First-principles data

Within DFT-HSE06, CaSrRbNF2 [#156] is found to have a calculated band gap of 2.2 eV.

Within DFT-r2SCAN, NiHfMg2 [#63] is found to have a net magnetic moment μ of 0.0 Bohr magnetons per atom.

The (100) surface of HgCaCs2F6 [#225] (same facet, different termination) was studied in r2SCAN+rVV10, where its surface energy γ equals 0.6 J/m^2.

Within DFT-r2SCAN, Hf2ScN3 [#194] is found to have a net magnetic moment μ of 0.0 Bohr magnetons per atom.

Within DFT-r2SCAN, Al2CoV9 [#165] (remark: the magnetic order is undecided) is found to have a net magnetic moment μ of 0.1 Bohr magnetons per atom.

SrB2O3F2 [#150] was studied in DFT-r2SCAN, where its net magnetic moment μ equals 0.0 Bohr magnetons per atom.

The (101) surface of Pt2RhNi [#123] was studied in DFT-r2SCAN, where its surface energy γ equals 2.0 J/m^2.

Ga3Ni2Mn [#164] was studied in DFT-r2SCAN, where its highest magnetic moment on any atom equals 3.48 Bohr magnetons, its volume magnetization μ0M equals 0.00 T, its modulus of the electron spin polarization P(EF) equals 0.00 % and its energy advantage of parallel spin alignment over the best alternative arrangement equals -17 meV per magnetic atom.

Cu2Ga2W3MoO16 [P1] was studied in DFT-HSE06, where its volume equals 23 Å^3/atom.

Within DFT-r2SCAN, PtPd2Rh4 [#166] is found to have a density of 13.61 g cm⁻³, an energy relative to competing phases of 37 meV per atom, a cohesive energy of the solid of 5.07 eV atom⁻¹ and a density of states at the Fermi level of 1.56 per eV per atom.

Within DFT-r2SCAN, In2BaTe4 [#97] is found to have a compression modulus of 22 GPa.

Within HSE06, as a correction to r2SCAN+rVV10, the (102) surface of SnSrF6 [#84] (against: CdTe) is found to have a HSE06-calculated ionization energy (IE) of 11.06 eV and an electron affinity (EA) from the HSE06 hybrid functional of 3.63 eV.